Computed values

compound & symmetry & system & theory & result \\
\hline
LiSr$_{3}$NbO$_{6}$ & R$\bar{3}$c & p-type conduction & r2SCAN + spin-orbit coupling & S (600 K, doping 1e+18 cm⁻³) 805 μV/K; S (600 K, doping 1e+19 cm⁻³) 606 μV/K; S (600 K, doping 1e+20 cm⁻³) 408 μV/K; S (600 K, doping 1e+21 cm⁻³) 214 μV/K \\
ErAgP$_{2}$Se$_{6}$ & P$\bar{3}$1c & - & r2SCAN and r2SCAN+rVV10 & electronic contribution to the dielectric constant 6.92; ε$_{ion}$ 4.39; refractive index (RI) 2.63; Δn 0.464; sub-bandgap reflectance 0.202; electronic part of the polarisability (α$_{el}$) 39.9 Å³ per formula unit \\